First-principles data

r2SCAN+rVV10 run on 2H graphite (C), (0001) slab, C-terminated, with C beneath finished: surface energy = 0.21 J/m2; vs observed: surface energy 0.11 J/m² (graphite, (0001) face, basal plane, approximate)
r2SCAN meta-GGA run on (011)-oriented Sc₃SeS₂ surface [Immm, no. 71], terminated by half a layer of Se, with Sc beneath finished: surface energy = 0.84 J/m2
r2SCAN meta-GGA run on Gd4GeO8 [Pnma], (100) surface, ending in 2 O over Gd and Ge finished: surface energy = 0.76 J/m2
r2SCAN meta-GGA run on (010)-oriented FeCo₆Al₅ surface [Cmmm, no. 65], Co₂Al₂-terminated, with FeCo₂Al beneath finished: surface energy = 2.12 J/m2
r2SCAN+rVV10 run on KSbS2 [C2/c], (010) surface, ending in K over Sb finished: surface energy = 0.27 J/m2
r2SCAN meta-GGA run on (001)-oriented Lu₂TiO₅ surface [Pnma, no. 62], O-terminated, with Lu beneath finished: surface energy = 1.42 J/m2
r2SCAN meta-GGA run on (010)-oriented ScAlGe surface [Cmcm, no. 63], Sc-terminated, with Ge beneath finished: surface energy = 1.34 J/m2
r2SCAN meta-GGA run on ZnSO4 [Pnma], (110) surface, ending in O over O and O finished: surface energy = 0.51 J/m2
r2SCAN meta-GGA run on (110)-oriented CrB-type NbB surface, Nb-terminated, with B beneath finished: surface energy = 4.28 J/m2
r2SCAN+rVV10 run on (011)-oriented Sc₂TeSe₂ surface [Immm, no. 71], Se-terminated, with Sc beneath finished: surface energy = 0.46 J/m2
r2SCAN meta-GGA run on (001)-oriented InAlP₂ surface [P-4m2, no. 115], terminated by half a layer of In, with P beneath finished: surface energy = 1.13 J/m2
r2SCAN meta-GGA run on (110)-oriented Na surface [Im-3m, no. 229], Na-terminated, with Na beneath finished: surface energy = 0.23 J/m2; vs observed: Na (Im-3m): mean surface energy 0.28 J/m²
r2SCAN meta-GGA run on (10-10)-oriented Zr₆SiSb₂ surface [P-62m, no. 189], Zr-terminated, with Sb beneath finished: surface energy = 1.54 J/m2
r2SCAN+rVV10 run on (100)-oriented Ba₂PdP₃ surface [P2₁/c, no. 14], Ba-terminated, with 2 P beneath finished: surface energy = 0.62 J/m2
r2SCAN+rVV10 run on (10-10)-oriented Tb₅Sb₃ surface [P6₃/mcm, no. 193], Sb-terminated, with Tb beneath finished: surface energy = 1.15 J/m2
r2SCAN meta-GGA run on (111)-oriented Cs₃NpO₄(OH)₂·3H₂O surface [C2/c, no. 15], terminated by H (out of OH), with O (out of OH), H (out of OH), CsH, H, O (out of OH) and OH beneath finished: surface energy = 0.27 J/m2
r2SCAN+rVV10 run on (110)-oriented SiSe₂ surface [P2₁/c, no. 14], Se-terminated, with Se and SiSe₂ beneath finished: surface energy = 0.30 J/m2
r2SCAN meta-GGA run on Ca2PdO4 [Pbam], (110) surface, ending in Ca over O and O finished: surface energy = 1.61 J/m2
r2SCAN+rVV10 run on (130)-oriented Cs₂SiAs₂ surface [Ibam, no. 72], Cs-terminated, with As and CsAs beneath finished: surface energy = 0.25 J/m2
r2SCAN meta-GGA run on (331)-oriented Rb₂SiF₆ surface [Fm-3m, no. 225], terminated by 2 F, with Rb beneath finished: surface energy = 0.20 J/m2
r2SCAN meta-GGA run on Li2CuO2 [Immm], (101) surface, ending in half a plane of Cu over Li finished: surface energy = 1.14 J/m2
r2SCAN meta-GGA run on (100)-oriented Ta₂NiP surface [P2₁/m, no. 11], NiP-terminated, with 2 Ta beneath finished: surface energy = 2.38 J/m2
r2SCAN meta-GGA run on (010)-oriented SrIn surface [Fdd2, no. 43], Sr-terminated, with Sr and 2 In beneath finished: surface energy = 0.42 J/m2
r2SCAN meta-GGA run on Li2Pd [P6/mmm], (10-10) surface, ending in Li over Pd finished: surface energy = 0.74 J/m2
r2SCAN meta-GGA run on (110)-oriented Be₄TeO₇ surface [F-43m, no. 216], terminated by half a layer of Be₂O₄, with Be₂TeO₃ beneath finished: surface energy = 1.28 J/m2
r2SCAN meta-GGA run on (0001)-oriented Mg₃Au surface [P-3c1, no. 165], terminated by 3 Mg, with Mg beneath finished: surface energy = 0.88 J/m2
r2SCAN meta-GGA run on Ni5Si [Cmmm], (131) surface, ending in Ni5Si over Ni5Si finished: surface energy = 2.05 J/m2
r2SCAN meta-GGA run on (0001)-oriented BaSn₅ surface [P6/mmm, no. 191], terminated by half a layer of Ba, with 2 Sn beneath finished: surface energy = 0.54 J/m2
r2SCAN meta-GGA run on (10-11)-oriented Ti₆In₂N surface [P-3m1, no. 164], terminated by 2 Ti, with In beneath finished: surface energy = 1.98 J/m2
r2SCAN meta-GGA run on (001)-oriented LaPd₂SbP surface [P4/nmm, no. 129], terminated by half a layer of Pd, with Sb beneath finished: surface energy = 1.22 J/m2
r2SCAN+rVV10 run on (100)-oriented Tl₂CdSnTe₄ surface [I-42m, no. 121], terminated by 2 Te, with Tl₂CdSn beneath finished: surface energy = 0.32 J/m2
r2SCAN meta-GGA run on (001)-oriented U₂Mo₃Si₄ surface [P2₁/c, no. 14], terminated by half a layer of Mo, with U beneath finished: surface energy = 2.07 J/m2